Ca2MgIn6, (10-10) film, about 11 Å thick (on the ordered crystal's own axes), with Ga for the outermost In by DFT-PBEsol -> work function 3.44 eV
ScRuNiSi2 [I-4m2], (100) surface, 5.8 Å film by DFT-PBEsol -> work function 4.55 eV
Fe₂Al(110) slab [I4₁/amd], slab thickness = 7.6 Å by hybrid DFT (HSE06) -> work function 3.86 eV
W7Ni6 [R-3m], (10-11) surface, 8.1 Å film by DFT (r2SCAN) -> work function 4.62 eV
WPd₃Cu₂(110) slab [P4/mmm], slab thickness = 7.8 Å by DFT (r2SCAN) -> work function 4.69 eV
ThPtIn [P-62m], (10-10) surface, 6.5 Å film by r²SCAN+SOC -> work function 3.15 eV
VGe2O6 [C2/c], (001) surface, 7.8 Å film by HSE12s (remark: doubtful: this k-mesh is coarse for a metal) -> work function 7.19 eV
Sc₂InS, thin film exposing the (112̄0) face, ≈9-Å-thick layer with the outermost S substituted by Se, indices in the ordered crystal's lattice basis by HSEsol -> work function 3.05 eV
MgTiN₂(101̄0) slab [R3̄m], slab thickness = 6.1 Å by DFT-PBEsol -> work function 4.23 eV
Hf₅SnSb₂(101) slab [I4/mcm], slab thickness = 12.5 Å by DFT (r2SCAN) -> work function 3.91 eV
Ta₆WC₇(100) slab [C2/m], slab thickness = 9.8 Å by hybrid DFT (HSE06) -> work function 3.74 eV
CoCu₈(001) slab [I4/mmm], slab thickness = 7.1 Å by vdW-DF-C09 (remark: doubtful) -> work function 4.52 eV
MgLaPdSi₂(100) slab [I4̄m2], slab thickness = 12.5 Å by DFT (LDA) -> work function 3.95 eV
CaHf₄Zn₅(110) slab [P4/mmm], slab thickness = 9.4 Å by DFT (LDA) -> work function 3.35 eV
Nb8Ni [I4/mmm], (100) surface, 9.6 Å film by BEEF-vdW -> work function 3.88 eV
Ta₂W₃(101) slab [P4/mmm], slab thickness = 12.5 Å by hybrid DFT (HSE06) -> work function 3.71 eV